{"compound": "amorphous In-Ga-Zn-O (In:Ga:Zn = 2:1:1)", "system": "O atom (bonded to 1 In and 3 Zn; 3.19 Å from the defect) at an O vacancy (charge 0; the missing O was bonded to 1 In, 1 Ga and 2 Zn; nearest metals In at 1.5 Å, Ga at 1.8 Å, Zn at 1.8 Å, Zn at 2.8 Å and Ga at 3.7 Å)", "method": "r2SCAN meta-GGA", "remark": "such values missed their lab check; a learned potential made the glass", "¹⁷O quadrupolar coupling constant C_Q [MHz]": 1.71, "η_Q": 0.77}
{"compound": "wz-GaN with a cation-site Yb concentration of 16.7%", "system": "zero pressure, one Ga₄₀Yb₈N₄₈ SQS", "method": "HSE06 hybrid DFT", "remark": "not checked against measurements", "kt² [%]": 5.2}
{"compound": "aqueous conversion of [Ga(NO3)(OH)(H2O)4]⁺ (octahedral, singlet, ligand bound by 1 O) to [Ga(NO3)(OH)(H2O)3]⁺ (octahedral, singlet, ligand bound by 2 O)", "system": "balanced by liquid water; ligand, in any protonation state: nitrate", "method": "r2SCAN-D4/SMD//B3LYP-D4 with no outer waters", "remark": "not checked against measurements", "standard Gibbs energy change at 25 °C [kJ mol⁻¹]": 4.5}
{"compound": "CoH(tmeda)Cl adsorbed on Co(0001)", "system": "tmeda: tetramethylethylenediamine", "method": "rev-vdW-DF2", "remark": "some starts fell apart, so it may be short-lived", "d(Co–Cl) in the adsorbate [Å]": 2.49, "d(Co–H) in the adsorbate [Å]": 1.78}
{"compound": "clean (110) facet of Cu", "system": "reaction BuSH → SBu* + H* (by S-H scission; BuSH = butanethiol), 1.08 nm² periodic slab model", "method": "optB88-vdW//r2SCAN+rVV10", "remark": "not checked against measurements", "reaction energy with the products still adsorbed and the surface annealed, referenced to the separated reactants [eV]": -1.79}
{"compound": "amorphous SiO₂ surface bearing 4.1 OH groups per nm²", "system": "reaction O-H* + HfCp(NMe2)3 → O-Hf(C5H5)(NMe2)2* + HNMe2 (HfCp(NMe2)3 = (cyclopentadienyl)tris(dimethylamido)hafnium) at a full inhibitor layer of 2,2,6,6-tetramethyl-3,5-heptanedione (enol) (bound by Hthd + OH* → C11H19O2* + H2O; 1.4 per nm²), 1.45 nm² periodic slab, gas held at 10 Pa", "method": "transition-state theory on r2SCAN+rVV10", "remark": "not checked against measurements; one patch of a glass that a learned potential made; the reference layer relaxed to a lower form; the slab has a lower form; with estimated vibrations", "activation energy of the reaction from the adsorbed state, from the local Arrhenius slope at 250 °C [eV]": 1.37, "log10 of the pre-exponential factor for the reaction from the adsorbed state in s⁻¹ at 250 °C": 9.6, "log10 of the first-order rate constant for reaction of the adsorbed species, in s⁻¹, at 250 °C": -3.7, "log10 k_r (reverse reaction, k_r in s⁻¹) at 250 °C": 9.1, "base-10 logarithm of the reactive sticking coefficient, 250 °C": -15.4}
{"compound": "reaction Cu(cod)* → Cu(cyclo[CH2CH2CHCHCH2CHCHCH])* + H* on Al-terminated θ-CuAl2(001)", "system": "cod: 1,5-cyclooctadiene", "method": "r2SCAN+rVV10//rev-vdW-DF2", "remark": "the same calculation in rev-vdW-DF2 missed its lab check; the barrier may be too low, as DFT didn't follow the whole path", "transition-state energy relative to the adsorbed reactant [eV]": 1.54}
{"compound": "rutile TiO2", "space_group": "P42/mnm", "system": "Ag on Ti's site, net spin 1 μB at charge 0 and 0 μB at charge -1, in a metastable form at charge 0", "method": "HISS", "remark": "the spin is unsure; depends on the cell's size; this method missed its lab check", "(0/1-) thermodynamic transition level above the valence band edge [eV]": 1.07, "(0/1-) thermodynamic transition level below the conduction band edge [eV]": 3.08}
{"compound": "CNH₂(ads) → NH₂(ads) + C(ads) on Ni(111)", "method": "rev-vdW-DF2", "remark": "this method missed its lab check", "transition-state energy relative to the adsorbed reactant [eV]": 1.87}
{"compound": "the reaction Ru(CH3C(O)CC(CH3)O)(acac)2* → Ru(acac)2* + CH3C(O)CC(CH3)O* on Al-terminated RuAl(100)", "system": "acac: acetylacetonate", "method": "harmonic transition-state theory on r2SCAN+rVV10//rev-vdW-DF2", "remark": "the same calculation in rev-vdW-DF2 missed its lab check on barriers; close to its periodic image, so may depend on the cell's size", "log10(k_1/s⁻¹), forward step, T = 200 °C": 4.8, "log10(k_1/s⁻¹), forward step, T = 300 °C": 6.6, "log10(k_1/s⁻¹), forward step, T = 400 °C": 7.8}
{"compound": "zinc-blende Si₀.₅Ge₀.₅", "system": "Oᵢ–Hᵢ pair, ordered alloy, ground-state structure in each charge state", "method": "DD-r2SCAN", "remark": "not checked against measurements", "Ω_rel for q = -1 with E_F at the valence-band maximum [Å³]": 11.6, "relaxation volume at charge -1, Fermi level at the bottom of the conduction band [Å³]": 14.2, "min. slope of formation energy vs. (001) biaxial tensile strain across orientational variants of the defect, q = -1, E_F = VBM [meV/%]": -84, "largest (most positive) strain derivative of the formation energy among defect orientations, (001) biaxial tension, charge state -1, Fermi level at the valence band maximum [meV/%]": -76, "rate of change of the formation energy with uniaxial-stress tensile strain along [110], q = -1, Fermi energy at the valence band edge, lowest value over orientations [meV/%]": -90, "max ∂E_form/∂ε for [110] uniaxial stress, tension positive, maximum taken over orientations, charge state q = -1, ε_F = VBM [meV/%]": 9}
{"compound": "SiF₃I on Ni/Si-terminated NiSi(111)", "method": "RPBE//rev-vdW-DF2", "remark": "the same calculation in rev-vdW-DF2 missed its lab check", "ΔE_ads (negative for stable adsorption) [eV]": 0.17, "formation energy with HF(g), SiH₄(g), HI(g) and H₂(g) as reference species [eV]": -3.81}